Calculated properties

Calculations on cubic Cu4TaMg in No. 216 with OFR2 yield a theoretical VBM–CBM gap of 0.00 eV.